Simulation summary

1. rubidium (space group I41/amd): r²SCAN ħω_p (intraband, unscreened) 3.72 eV, lowest plasmon excitation energy 3.24 eV, optical transparency window width ΔE above the plasmon 13.78 eV, −Re(ε)/Im(ε) at a wavelength of 633 nm 5.6, solar-weighted absorptance of an optically thick sample 16 %, luminous transmittance of a 10 nm thick film 95 % [measured: Rb (Im-3m): plasma energy = 3.65 eV (from optical plasma edge, core polarisation neglected)]
2. CrMn2V (space group P4/mmm): r²SCAN ħω_p (intraband, unscreened) 4.87 eV, smallest eigenvalue of the unscreened plasma frequency tensor 4.82 eV, lowest plasmon excitation energy 15.27 eV, solar-weighted absorptance of an optically thick sample 49 %, luminous transmittance of a 10 nm thick film 23 %, bandwidth of hyperbolic dispersion 0.00 eV
3. Al3La3Zn2 (space group Cmcm): r²SCAN ħω_p (intraband, unscreened) 1.70 eV, smallest eigenvalue of the unscreened plasma frequency tensor 1.57 eV, lowest plasmon excitation energy 12.37 eV, −Re(ε)/Im(ε) at a wavelength of 633 nm 0.06, solar-weighted absorptance of an optically thick sample 41 %, luminous transmittance of a 10 nm thick film 19 %
4. Al11MgRu (space group C2/m): r²SCAN ħω_p (intraband, unscreened) 5.36 eV, smallest eigenvalue of the unscreened plasma frequency tensor 4.50 eV, lowest plasmon excitation energy 16.36 eV, −Re(ε)/Im(ε) at a wavelength of 633 nm 0.51, solar-weighted absorptance of an optically thick sample 25 %, luminous transmittance of a 10 nm thick film 11 %
5. Cu2PdTe4 (space group Imma): r²SCAN ħω_p (intraband, unscreened) 3.82 eV, smallest eigenvalue of the unscreened plasma frequency tensor 3.74 eV, lowest plasmon excitation energy 16.59 eV, −Re(ε)/Im(ε) at a wavelength of 633 nm 0.42, solar-weighted absorptance of an optically thick sample 36 %, luminous transmittance of a 10 nm thick film 33 %
6. Cu3GaSn4Sr2 (space group P-4m2): r²SCAN ħω_p (intraband, unscreened) 4.75 eV, smallest eigenvalue of the unscreened plasma frequency tensor 2.95 eV, lowest plasmon excitation energy 12.53 eV, solar-weighted absorptance of an optically thick sample 42 %, luminous transmittance of a 10 nm thick film 26 %, bandwidth of hyperbolic dispersion 0.00 eV
7. AsCu2S4Zn (space group I-42m): r²SCAN ħω_p (intraband, unscreened) 1.99 eV, smallest eigenvalue of the unscreened plasma frequency tensor 1.41 eV, lowest plasmon excitation energy 18.85 eV, interband transition threshold 0.42 eV, solar-weighted absorptance of an optically thick sample 71 %, luminous transmittance of a 10 nm thick film 51 %
8. CrMnP2Yb (space group I-4m2): r²SCAN ħω_p (intraband, unscreened) 2.02 eV, lowest plasmon excitation energy 18.09 eV, solar-weighted absorptance of an optically thick sample 54 %, luminous transmittance of a 10 nm thick film 32 %, bandwidth of hyperbolic dispersion 0.00 eV, mean interband ε″ (800–2500 nm) 22
9. Ge2Ni6P (space group P-62m): r²SCAN ħω_p (intraband, unscreened) 3.92 eV, smallest eigenvalue of the unscreened plasma frequency tensor 3.58 eV, lowest plasmon excitation energy 20.51 eV, −Re(ε)/Im(ε) at a wavelength of 633 nm 0.18, solar-weighted absorptance of an optically thick sample 43 %, luminous transmittance of a 10 nm thick film 22 %
10. O4Rb (space group Cmce): r²SCAN ħω_p (intraband, unscreened) 1.04 eV, smallest eigenvalue of the unscreened plasma frequency tensor 0.37 eV, lowest plasmon excitation energy 1.65 eV, optical transparency window width ΔE above the plasmon 4.30 eV, solar-weighted absorptance of an optically thick sample 82 %, luminous transmittance of a 10 nm thick film 100 %
11. GaIrNiTi (space group I-4m2): r²SCAN ħω_p (intraband, unscreened) 1.96 eV, smallest eigenvalue of the unscreened plasma frequency tensor 1.60 eV, lowest plasmon excitation energy 17.14 eV, solar-weighted absorptance of an optically thick sample 44 %, luminous transmittance of a 10 nm thick film 15 %, bandwidth of hyperbolic dispersion 0.00 eV
12. chromium disulfide (space group Fd-3m): r²SCAN ħω_p (intraband, unscreened) 2.30 eV, lowest plasmon excitation energy 21.43 eV, solar-weighted absorptance of an optically thick sample 61 %, luminous transmittance of a 10 nm thick film 58 %, mean interband ε″ (800–2500 nm) 17